DFT results

- Si(110) slab with one H adsorbed on each Si atom of the top layer, reaction Si2H6 → SiH2(SiH3)* + H* (opening one of the surface's Si-Si bonds), slab cell with a surface area of 1.25 nm²: ωB97M-V//r²SCAN+rVV10 (remark: r2SCAN+rVV10 missed its lab check on barriers) ΔE‡ (from the adsorbed state) 2.90 eV, transition-state energy relative to the separated reactants 2.60 eV
- 4H-SiC, substitutional cobalt on the carbon site, Wyckoff 2a site, 4-fold coordinated by Si, mean neighbour distance 1.89 Å: HSE06 (remark: less sure for a partly filled d or f shell; the host's gap may be too narrow; this method missed its lab check) trap level Et − Ev (+/2+) 0.75 eV, trap depth Ec − Et (+/2+) 2.39 eV
- cubic CeO2 (space group No. 225), fluorite structure, uniaxial tension along [110], all other stress components relaxed: PBEsol (remark: the same calculation in r2SCAN missed its lab check; in r2SCAN an instability sets in before the peak) ideal tensile strength (first maximum of the true stress) 19.4 GPa
- α-cristobalite SiO2(101) with 4.9 single silanols per nm², reaction O-H* + Sb(OEt)3 → O-Sb(OEt)2* + EtOH (first ligand exchange), 1.63 nm² cell: r²SCAN+rVV10 (remark: this method missed its lab check on barriers; a lower path may exist) transition-state energy relative to the adsorbed state 0.57 eV, transition-state energy relative to the separated reactants -0.75 eV, reverse reaction barrier relative to the adsorbed product state 0.88 eV, overall barrier height, largest energy difference between any state and a later, higher one, counting desorption 0.87 eV